First-principles data

With RPBE on r2SCAN geometries, we obtain for Zn on B's site in TiB2 in P6/mmm (rich limits set by the pure elements or spontaneous vacancies, ignoring other compounds) (remark: not checked against measurements; may not be converged with the cell's size) a solution energy of Zn under Ti-rich conditions, relative to bulk Zn of 2.60 eV and a solution energy of Zn under B-rich conditions, relative to bulk Zn of 4.16 eV. With PBEsol on r2SCAN geometries, we obtain for Mo interstitial in a-GeS<sub>2</sub> (+1 charge state, Fermi level at the middle of the gap, averaged over supercells using the most stable site in each) (remark: not checked against measurements; a learned potential made the glass; the guest binds to a flaw of the glass in some cells) a formation energy in the Mo-rich limit (bulk Mo reference) of 0.57 eV and a solution energy relative to an isolated Mo atom of -6.55 eV. With RPBE on r2SCAN geometries, we obtain for vanadium on the Ta site in Ta<sub>2</sub>N in P-31m (remark: not checked against measurements) a defect formation energy of dissolved V, chemical potentials fixed by bulk V and bulk Ta of 0.17 eV. Calculations on vanadium on the Al site in OsAl in Pm-3m (Δμ<sub>i</sub> ≤ 0 and vacancy E<sub>f</sub> ≥ 0 as the only bounds on the rich limits, no limits from other compounds) with optB86b-vdW on r2SCAN geometries (remark: not checked against measurements) yield a solution energy of V under Os-rich conditions, relative to bulk V of -1.10 eV and a solution energy of V under Al-rich conditions, relative to bulk V of -0.36 eV. Calculations on an extra Cr atom in amorphous Si3N4 (charge 0, mean over cells' lowest sites) with DD-PBE0 on r2SCAN geometries (remark: not checked against measurements; a learned potential made the glass; the guest binds to a flaw of the glass in some cells; the glass settled further in some cells) yield a solution energy relative to an isolated Cr atom of -2.79 eV. Calculations on vanadium on the Al site in Ti<sub>2</sub>AlC in P6<sub>3</sub>/mmc with optB86b-vdW on r2SCAN geometries (remark: not checked against measurements) yield a defect formation energy of dissolved V, chemical potentials fixed by bulk V and bulk Al of 2.10 eV. With PBEsol on r2SCAN geometries, we obtain for the Be<sub>C</sub> defect in MoC in P-6m2 (remark: not checked against measurements) a solution energy of Be relative to bulk Be and diamond of 3.13 eV. Calculations on the Cr<sub>Si</sub> defect in NiSi in Pnma (Δμ<sub>i</sub> ≤ 0 and vacancy E<sub>f</sub> ≥ 0 as the only bounds on the rich limits, no limits from other compounds) with PBEsol on r2SCAN geometries (remark: not checked against measurements) yield a solution energy of Cr under Ni-rich conditions, relative to bulk Cr of 1.20 eV and a solution energy of Cr under Si-rich conditions, relative to bulk Cr of 2.39 eV. Calculations on F trapped at a vacancy of C in ZrC in Fm-3m (relative to the defect-free crystal, F adjacent to 6 Zr, HF as F source and H<sub>2</sub> as by-product, pure C as reservoir for the removed C) with DFT-r2SCAN (remark: not checked against measurements) yield a solution energy E<sub>sol</sub> excluding zero-point energy of -1.20 eV and a dissolution energy including zero-point vibrational energy of -1.27 eV. Calculations on one Kr atom in amorphous Zr2Al2O7 (at one cell's lowest site, centred 1.96 Å from the nearest atom of the undisturbed glass, closest contact Kr to O 2.68 Å) with rev-vdW-DF2 on r2SCAN+rVV10 geometries (remark: not checked against measurements; a learned potential made the glass; bonds of the glass change) yield a gas insertion energy E<sub>ins</sub> (w.r.t. the free gas, negative for binding) of 1.90 eV. Calculations on Li on Re's site in Re in P63/mmc with DFT-r2SCAN (remark: not checked against measurements) yield a Li defect formation energy (reference: elemental bulk Li) of 1.51 eV. Calculations on the Li<sub>Ta</sub> defect in TaB<sub>2</sub> in P6/mmm with optB86b-vdW on r2SCAN geometries (remark: not checked against measurements) yield a defect formation energy of dissolved Li, chemical potentials fixed by bulk Li and bulk Ta of -0.59 eV. With RPBE on r2SCAN geometries, we obtain for the Cd<sub>Zr</sub> defect in ZrB<sub>2</sub> in P6/mmm (remark: not checked against measurements; may not be converged with the cell's size) a defect formation energy of dissolved Cd, chemical potentials fixed by bulk Cd and bulk Zr of 5.52 eV. With r2SCAN on r2SCAN+rVV10 geometries, we obtain for one HF molecule in GeSe<sub>2</sub> glass (lowest-energy site in one cell, centered 3.03 Å from the nearest atom of the pristine glass, shortest contact H–Se 2.18 Å) (remark: not checked against measurements; a learned potential made the glass) a gas insertion energy E<sub>ins</sub> (w.r.t. the free gas, negative for binding) of -0.43 eV. Calculations on Re on V's site in V2AlC in P63/mmc with PBEsol on r2SCAN geometries (remark: not checked against measurements) yield a defect formation energy of dissolved Re, chemical potentials fixed by bulk Re and bulk V of 0.93 eV. Calculations on the Ir<sub>Ni</sub> defect in Ni<sub>2</sub>Si in Pnma (energetically preferred site among the inequivalent ones) with RPBE on r2SCAN geometries (remark: not checked against measurements) yield a defect formation energy of dissolved Ir, chemical potentials fixed by bulk Ir and bulk Ni of 0.00 eV.